We ran binary-encounter-Bethe (BEB) theory on G0W0 levels//ωB97X-D3(BJ) on gaseous Co(iPr-amd) (name: (N,N'-diisopropylacetamidinato)cobalt) (remark: not checked against measurements) and found that its k_iz (Maxwellian, T_e = 2 eV) is 1.7e-15 m³/s, its k_iz (Maxwellian, T_e = 3 eV) is 9.7e-15 m³/s, its k_iz (Maxwellian, T_e = 5 eV) is 5.1e-14 m³/s and its k_iz (Maxwellian, T_e = 10 eV) is 2.4e-13 m³/s.

We ran ωB97X-D3(BJ) on the Ta(CH3)3Cl2 + SiCl(CH3)3 → Ta(CH3)2Cl3 + Si(CH3)4 TS (ligand exchange, gas phase) (singlet path) and found that its absolute value of the imaginary frequency is 212 cm^-1 and its Hirshfeld charge of the first reactant fragment is -0.05 e.

We ran r²SCAN on planar-constrained hexagonal h-GaN with 4.17% of the cations replaced by Sr and 4.17% by Si (stress-free, one quasi-random Ga44Sr2Si2N48 cell) (remark: not checked against measurements) and found that its ΔE relative to wurtzite is 495.5 meV per formula unit.

When the band of the rock of CH3 bonded to N (the lower in wavenumber of 2 such; 3 modes per cell) at the reacting site after the step SiMe3(NMe2) → SiMe3* + NMe2* on InAs(110) (bare) (1.6 nm² cell) is calculated with rev-vdW-DF2 (remark: the product may have lower forms), the intensity-weighted average harmonic wavenumber is 1082 cm^-1.

When a Ga atom (with a share of the trapped electrons; neighbours O at 1.80, 1.83, 1.85 and 1.88 Å; nearest metal Ga at 2.90 Å; 2.29 Å from the defect) at an O vacancy (charge 0; the missing O was bonded to 4 Ga; nearest metals Ga at 2.0 Å, Ga at 2.1 Å, Ga at 2.3 Å, Ga at 2.3 Å and Ga at 3.1 Å) in amorphous Ga2O3 is calculated with r2SCAN ΔSCF (remark: not checked against measurements; a learned potential made the glass), the ΔBE(Ga 2p) relative to the Ga mean in the defect-free film is 0.22 eV.

We ran harmonic transition-state theory on rev-vdW-DF2 on the reaction Mo(CH2CHCH2)Cp(CO)2* → MoCp(CO)2* + CH2CHCH2* on Mo(321) precovered with 10.8 NH per nm² (1.67 nm² cell) (remark: this method missed its lab check on clean surfaces' barriers; an adsorbed state may be short-lived; it may split as it lands; only an estimate, as no saddle converged; may be too fast, as any rise to the separated fragments isn't counted) and found that its log10(k_1/s⁻¹), forward step, T = 200 °C is -0.6, its log10(k_1/s⁻¹), forward step, T = 300 °C is 1.6 and its log10(k_1/s⁻¹), forward step, T = 400 °C is 3.1.

We ran r2SCAN on HSE06 geometries on the Al–Cd complex (Al_Ga–Cd_Ga) in wurtzite GaN (charge 0, spin 1/2, about Cs symmetry, nucleus: Ga with 4 N at 1.93 to 1.95 Å, 1.94 Å from the atom with the most spin, mean of 2 alike) and found that its ⁶⁹Ga quadrupolar coupling constant C_Q is 8.64 MHz and its N↑ − N↓ in the atom's Voronoi cell is -0.004 electrons.

We ran G0W0@ωB97X-D3(BJ)//ωB97X-D3(BJ) on gaseous TaCl4(OCH2CF3) (name: tetrachloro(2,2,2-trifluoroethoxo)tantalum) (remark: not checked against measurements) and found that its binding energy of occupied level 19, counted from the highest, with levels of like energy grouped is 20.7 eV, its binding energy of occupied level 20, counted from the highest, with levels of like energy grouped is 22.8 eV, its binding energy of occupied level 21, counted from the highest, with levels of like energy grouped is 24.8 eV, its binding energy of occupied level 22, counted from the highest, with levels of like energy grouped is 25.0 eV, its binding energy of occupied level 23, counted from the highest, with levels of like energy grouped is 25.2 eV and its binding energy of occupied level 24, counted from the highest, with levels of like energy grouped is 25.5 eV.

When the gas-phase ligand exchange HfF4 + SiCl4 → HfClF3 + SiCl3F is calculated with ωB97M-V//ωB97X-D3(BJ), the Eckart tunnelling correction κ for the highest-energy TS at 100 °C is 1, the Eckart tunnelling correction κ for the highest-energy TS at 200 °C is 1, the Eckart tunnelling correction κ for the highest-energy TS at 300 °C is 1 and the Eckart tunnelling correction κ for the highest-energy TS at 400 °C is 1.

We ran r2SCAN+rVV10 on layered hexagonal (held flat) AlN with Zn on 16.7% of the cation sites and Ti on 16.7% of the cation sites (clamped to the wurtzite phase's (0001) plane at +2% biaxial strain, one quasi-random Al32Zn8Ti8N48 cell) and found that its effective coordination number around Al is 3.9, its average bond length of Al is 1.879 Å, its effective coordination number around Zn is 3.9, its average bond length of Zn is 1.985 Å, its effective coordination number around Ti is 4.1 and its average bond length of Ti is 1.930 Å.

When the reaction [Fe(C2H4NO2)(H2O)4]⁺(aq) ⇌ [Fe(C2H4NO2)(OH)(H2O)3](aq) + H⁺(aq) (ligand, in any protonation state: glycinate) is calculated with ωB97M-V/SMD//B3LYP-D4 with 12 explicit outer waters (remark: this method missed its lab check; the method's mean absolute error on like measurements is 1.6 log units), the −log K_a at 25 °C is 5.4 and the ΔG°_rxn(25 °C) is 30.7 kJ/mol.

When an O atom (bonded to 2 In and 2 Zn; 2.57 Å from the defect) at interstitial H (charge -1; as a hydroxyl; nearest metals Zn at 2.5 Å, Zn at 2.6 Å, Zn at 2.6 Å, In at 2.7 Å and In at 2.7 Å) in amorphous indium zinc oxide with an atomic In:Zn ratio of 1:2 is calculated with HSE06 on r2SCAN geometries (remark: such values missed their lab check; a learned potential made the glass; it may ionize in a larger cell; metals trap two of the electrons, and in HSE06 such forms are almost never as stable as charge +1; includes a lasting rearrangement of the glass), the ¹⁷O quadrupole coupling constant (C_Q) is -2.59 MHz.

We ran rev-vdW-DF2 on SiH2I2 adsorbed on Ni/Si-terminated NiSi(111) precovered with 6.9 Cl per nm² (1.16 nm² cell) (remark: it may split as it lands) and found that its net QTAIM charge on the adsorbate is 0.03 e, its change in work function due to adsorption is 0.11 eV and its wavenumber of the stiffest harmonic adsorbate mode is 2201 cm^-1.

We ran r2SCAN+rVV10 on As in an interstitial position in zinc blende ZnTe and found that its Bader charge of the As atom in charge state +1 is -0.15 e and its Bader charge of the As atom in charge state -1 is -0.59 e.

We ran r2SCAN+rVV10//rev-vdW-DF2 on Si2Cl6 adsorbed on Si-terminated tetragonal MoSi2(112) precovered with 16.9 Si per nm² (1.24 nm² cell) (remark: the same calculation in rev-vdW-DF2 missed its lab check on clean surfaces; the surface itself rearranges; the layer rearranges into a lower form than its reference; the layer has a lower arrangement that the search missed) and found that its energy of adsorption (negative = exothermic) is -0.68 eV and its weakening of adsorption relative to the clean surface (positive if weaker) is -0.08 eV.

When a Pd-for-Zn substitution in wurtzite ZnO (charge +2, spin 1, about C3v symmetry, nucleus: O with 3 Zn at 2.00 to 2.01 Å and 1 Pd at 2.01 Å, 2.01 Å from the atom with the most spin) is calculated with r2SCAN on HSE06 geometries, the ¹⁷O C_Q is -4.70 MHz and the N↑ − N↓ in the atom's Voronoi cell is -0.019 electrons.

We ran B3LYP-D4/C-PCM with no outer waters on the [CuF2(H2O)4]⁺ cation in water (octahedral, triplet) and found that its bond length r(O-H) at the H bearing the most positive charge is 0.976 Å, its vibrational ZPE is 275.8 kJ/mol and its coordination number of copper is 6.

When GaSb (space group F-43m) doped with Si to 1.1×10²¹ cm⁻³ (6.25% substitution of Ga) (periodic array of neutral dopants, at the undoped r2SCAN+rVV10 lattice, no spin-orbit coupling) is calculated with TASK on r2SCAN geometries (remark: not checked against measurements; the sampled k-points may miss some valleys), the Fermi level position above the CBM (pristine host, same electron density, compensating jellium) is 0.682 eV.

We ran HISS on C on O's site next to interstitial H in α-Al2O3 (R-3c) (net spin 1 μB at charge 0 and 0 μB at charge -1) (remark: from an extrapolated curve; such barriers missed their lab check, and real ones can be far lower) and found that its classical barrier to hole trapping by the defect in charge state -1, from configuration-coordinate curves is 2.39 eV.

We ran HSE06-D3(BJ)//r2SCAN+rVV10 on the reaction Ga* + THF(g) → Ga(THF)* at a top Ga atom (originally bonded to 5 F) on fivefold-coordinated site on GaF3(01-12) (2.01 nm² cell) (remark: not checked against measurements) and found that its energy change on ligand uptake is -1.73 eV.

We ran HSE on an N vacancy near the interface of Si3N4 on the polar faces of Al0.25Ga0.75N (5.5 Å into the amorphous Si3N4 from interface 1, the metal face, (0001), of Al0.25Ga0.75N against Si3N4, at a site bonded to 3 Si) (remark: one site in one model; the defect moves or rebonds away from this site; this method missed its lab check) and found that its (+1/-1) charge transition level above the VBM of Al0.25Ga0.75N is 2.56 eV, its distance below the Al0.25Ga0.75N CBM of the Fermi level at which charge states +1 and -1 have equal formation energy is 1.16 eV, its trap energy E_T − E_V for the +1/-1 transition, with respect to the a-Si3N4 valence band is 2.04 eV and its E_c − E(+1/-1), amorphous Si3N4 is 2.41 eV.

We ran transition-state theory with Eckart tunneling on ωB97M-V//ωB97X-D3(BJ) on OsO4 + HF → OsO3(OH)F (addition, gas phase) (remark: not checked against measurements; may be far slower at low pressure) and found that its log₁₀ of the second-order rate constant (cm³ molecule⁻¹ s⁻¹) in the infinite-pressure limit at 100 °C is -24.7, its log₁₀ of the second-order rate constant (cm³ molecule⁻¹ s⁻¹) in the infinite-pressure limit at 200 °C is -22.2, its log₁₀ of the second-order rate constant (cm³ molecule⁻¹ s⁻¹) in the infinite-pressure limit at 300 °C is -20.4 and its log₁₀ of the second-order rate constant (cm³ molecule⁻¹ s⁻¹) in the infinite-pressure limit at 400 °C is -19.2.

We ran PBEsol on r2SCAN+rVV10 geometries on a shorted capacitor of polar (Pca21) Hf0.5Zr0.5O2 (111) between Rh(111) electrodes (6 cation planes thick, ordered alloy, fcc Rh strained to fit the film, abrupt single-domain model, polarization counted from cubic fluorite, with 1/2 O added for each outermost cation at its top interface, polarized away from the top interface) (remark: not checked against measurements) and found that its out-of-plane electric field E_z inside the film (negative if antiparallel to P) is -2.5 MV/cm.

When germanium on the gallium sublattice at the As-core 90° Shockley partial dislocation in gallium arsenide (GaAs) (F-43m, no. 216) (Burgers vector 1/6⟨112⟩, line along ⟨110⟩, glide plane (111), core structure: glide set, with the double-period reconstruction, one defect per 16.0 Å of line) is calculated with HSE06 on r2SCAN geometries (remark: the same calculation in r2SCAN missed its lab check in Si; includes the potential of a charged line, which depends on the cell), the segregation energy to the dislocation with E_F at VBM + 0.25 eV, sign chosen so that positive means attraction is -0.04 eV and the segregation energy to the dislocation with E_F at VBM + 1.11 eV, sign chosen so that positive means attraction is 1.44 eV.